{"compound": "ZnAu2SiTe4", "space_group": "No. 121", "method": "DFT-r2SCAN", "volume [A^3/atom]": 29}